r²SCAN+rVV10 run on Pb4SnTe5 in R-3m, #166 finished: shear modulus = 28 GPa, Young's modulus = 70 GPa
r²SCAN run on Gd2Sb in I4/mmm, #139 finished: shear modulus = 26 GPa, Young's modulus = 68 GPa
r²SCAN run on YNiSi2 in Cmcm, #63 finished: shear modulus = 73 GPa, Young's modulus = 184 GPa
r²SCAN run on Li2SnO3 in C2/c finished: shear modulus = 76 GPa, Young's modulus = 187 GPa